Calculated properties

NaBa3Cu2Se3F3 (Pmmn), (201) surface by DFT-r2SCAN → surface energy 0.44 J m⁻²
SrCa$_2$SbI$_3$ (P4/mmm), (2 1 0) surface by DFT-r2SCAN → surface energy 0.35 J m⁻²
NiRh$_3$Al$_5$O (P$\bar{4}$m2), (0 0 1) surface by DFT-r2SCAN → surface energy 0.07 J m⁻²
Ti$_{16}$Ru$_{15}$Sb (Fm$\bar{3}$m), (1 1 1) surface by DFT-r2SCAN → surface energy 2.53 J m⁻²
Ni(NO$_3$)$_2$ (P$\bar{1}$), (0 1 $\bar{1}$) surface by r2SCAN+U+rVV10 → surface energy 0.09 J m⁻²
CaMgCl$_4$ (P2/m), (1 0 0) surface by r2SCAN+rVV10 → surface energy 0.42 J m⁻²
SrSc2Hf2N5 (C2/m), (31-2) surface by DFT-r2SCAN → surface energy 1.12 J m⁻²
Be$_3$Al$_4$O$_9$ (P$\bar{1}$), (1 2 1) surface by DFT-r2SCAN → surface energy 1.48 J m⁻²
Pt$_2$GeSi (P2$_1$/m), (0 1 1) surface by DFT-PBEsol → surface energy 1.18 J m⁻²
SnGe20Si11 (I-42m), (001) surface by DFT-r2SCAN (remark: may be polar) → surface energy 1.16 J m⁻²
Ge$_5$Nb$_{12}$SiTe$_{24}$ (P$\bar{1}$), (1 0 0) surface by r2SCAN+rVV10 → surface energy 0.17 J m⁻²
K$_2$CuVTe$_4$ (Fddd), (0 1 1) surface by r2SCAN+rVV10 → surface energy 0.23 J m⁻²